According to r2SCAN, Al in an interstitial position (Al_i) in HfSiO4 in #141 has a minimum Al–O interatomic distance in charge state +3 of 1.82 Å and a minimum Al–O interatomic distance in charge state +1 of 1.69 Å.
According to DD-RSH-CAM, Al in an interstitial position (Al_i) in o-HfO2 in #29 has a minimum Al–O interatomic distance in charge state +3 of 1.80 Å, a minimum Al–O interatomic distance in charge state +1 of 1.78 Å and a minimum Al–O interatomic distance in charge state -1 of 1.82 Å.